First-principles data

Within HSE06 on r2SCAN+rVV10 geometries, (Al_Zr, V_O) defect pair at the 180° domain wall parallel to (010) in the polar orthorhombic Pca2₁ phase of ZrO2 (for a complex in the +1 charge state at (0, 0, 0) and (0.25, -0.25, -0.25) of the nonpolar parent cell, one per 54 Å² of wall, 3-fold oxygen site, tetragonal distortion unreversed, polar layers in registry) (remark: not checked against measurements; the wall slides freely from some places; uncorrected for its images' field, which can attract the wall) is found to have a defect–domain-wall binding energy (positive = attractive) of 0.366 eV.
Within HSE06 on r2SCAN+rVV10 geometries, 180° domain wall on (110) in ferroelectric orthorhombic Pca2_1 HfO2 with Gd substituted for Hf at the wall (opposite tetragonal pattern on the two sides of the wall, polar layers matched, in the -1 charge state, at (0, 0, 0) of the non-polar parent cell, 73 Å² wall area per defect) (remark: not checked against measurements; uncorrected for its images' field, which can attract the wall) is found to have a defect–domain-wall binding energy (positive = attractive) of 0.058 eV and a defect energy offset between the two domains, magnitude of 0.003 eV.